Chevrel-phase Mo$_{6}$SrSe$_{8}$, titanium replacing molybdenum (TiMo), 1 in 12 | r2SCAN meta-GGA | a-axis length: 9.693 angstrom | unit-cell edge length c: 12.10 angstrom | ⟨d$_{NN}$⟩ (dopant site, 9-fold coordination): 2.775 angstrom | per-atom volume change ΔV/V$_{0}$: 0.350 %
L12 Rh$_{3}$Ta [Pm$\bar{3}$m, no. 221], copper replacing tantalum (CuTa), 1 in 8 | PET-OMat-S (machine-learned potential) | substitution energy: 3.0 eV
SrCa3Au4 [P4/mmm], neutral H interstitial, 32-atom cell, from the pure elements | r²SCAN+SOC (remark: doubtful: it includes the strain energy of another functional's geometry) | defect formation enthalpy ΔH$_{f}$: -0.2 eV
Cu3Al4 [R3m], (11-20) surface, 6.8 Å film | SCAN+rVV10 (remark: doubtful: it includes the strain energy of another functional's geometry) | surface energy γ: 1.4 J m⁻²
elpasolite CuNaRb$_{2}$F$_{6}$ | r2SCAN meta-GGA | max. atomic spin moment m$_{s}$: 1.156 μB
VTiTa$_{3}$C$_{5}$ [R3m, no. 160], neutral missing tantalum atom ($\mathrm{Va_{Ta}}$) (site 2 of 3), 40-atom cell | HSE06 hybrid DFT (remark: doubtful: the cells may differ in a second way, such as a distortion that only some of them made, so their differences needn't come from the stated change) | density of electronic states g(E) within roughly 0.4 eV on either side of the Fermi level: 0.242 states/eV per atom
PbCd5Se6 [R3], neutral Cd vacancy (site 2 of 3), 24-atom cell, from the pure elements | PET-MAD-S 1.6+D3(BJ) (machine-learned potential) | defect formation enthalpy ΔH$_{f}$: 2.2 eV
InAgS$_{2}$(1 0 0) surface [Pmn2$_{1}$, no. 31], 6.2 Å film | r2SCAN meta-GGA | electron affinity χ: 4.3 eV
La2Pd4Ge3Si [P-4m2], neutral La vacancy, 30-atom cell, from the pure elements | optB88-vdW (remark: doubtful: it includes the strain energy of another functional's geometry) | defect formation enthalpy ΔH$_{f}$: 4.2 eV
Ga4NPAs2 [I-42m] | r²SCAN+D3(BJ) | theoretical band gap E$_{g}$: 0.6 eV
LiCaSb [Pnma], (001) surface, 16.4 Å film | DFT-LDA | surface energy γ: 0.9 J m⁻²
GaInB$_{2}$As$_{4}$(0 1 0) surface [P1, no. 1], 9.2 Å film | DFT-LDA | theoretical band gap E$_{g}$: 0.5 eV
NiCoAs(1 1 0) surface [F$\bar{4}$3m, no. 216], 7.6 Å film | r2SCAN meta-GGA | vacuum work function: 4.8 eV
Zn$_{5}$Ag$_{4}$Hf(1 1 0) surface [P4/mmm, no. 123], 6.5 Å film | r2SCAN meta-GGA | average nearest-neighbor distance: 2.716 angstrom | slab thickness between the outermost nuclei: 4.606 angstrom | minimum nearest-neighbour distance: 2.673 angstrom
kesterite SnZnCu$_{2}$S$_{4}$, scandium replacing copper (ScCu) (site 1 of 2), 1 in 8 | HSE06 hybrid DFT | theoretical largest energy gap near the Fermi level: 0.899 eV | theoretical HOMO-LUMO gap: 0.000 eV
BaB$_{6}$ [Pm$\bar{3}$m, no. 221], calcium replacing barium (CaBa), 1 in 8 | r²SCAN+D4+SOC | theoretical HOMO-LUMO gap: 0.000 eV
BiCuO$_{2}$ [C2/m, no. 12] | r2SCAN meta-GGA | E$_{form}$: -0.9 eV atom⁻¹
MnCa$_{2}$Br$_{6}$ [C2/m, no. 12], two-dimensional (2D) nanosheet, 1 layer | LDA+U | max. atomic spin moment m$_{s}$: 4.603 μB
ZnTi$_{2}$N MAX phase, hafnium replacing titanium (HfTi), 1 in 16 | r²SCAN+SOC | substitution energy: 0.3 eV
Pb$_{3}$Sc$_{4}$Ge$_{5}$ [Cm, no. 8] | optPBE-vdW | V/N: 22 Å³ per atom
ZnGeAs$_{2}$ [P$\bar{4}$m2, no. 115], gallium replacing germanium (GaGe), 1 in 8 | N12 (remark: doubtful) | density of electronic states g(E) within roughly 0.4 eV on either side of the Fermi level: 0.229 states/eV per atom
Pb$_{6}$MgS$_{7}$(1 0 0) surface [C2/m, no. 12], 12.9 Å film | MS0 | theoretical smallest direct gap: 1.734 eV
IrV$_{2}$Ti$_{2}$ [I4/mmm, no. 139] | PET-OMAD-S (machine-learned potential) | C$_{44}$: 37.35 GPa | Poisson's ratio ν$_{H}$ in the Hill approximation: 0.360 | v$_{L}$ (polycrystal): 5.151 km s⁻¹ | polycrystalline transverse sound velocity: 2.406 km s⁻¹ | θ$_{D}$ from elastic constants: 333.8 K
Mg$_{9}$Si$_{5}$ [P6$_{3}$/m, no. 176], manganese replacing silicon (MnSi) (site 3 of 3), 1 in 10 | GGA-PBEsol | substitution energy: 2.5 eV